DFT results

formula	space group	system	functional	remark	quadrupole coupling eQVzz/h of ¹⁷O [MHz]
monoclinic HfO2	P21/c	C on O's site next to Ti on Hf's site, charge +1, spin 1/2, on the O site with 3 Hf at a mean 2.08 Å, about C1 symmetry, nucleus: O with 2 Hf at 2.01 to 2.02 Å and 1 Ti at 2.23 Å, 2.59 Å from the atom with the most spin	PBEsol on HSE06 geometries	this charge is never the stable one; the sign means little, as η is near 1	0.55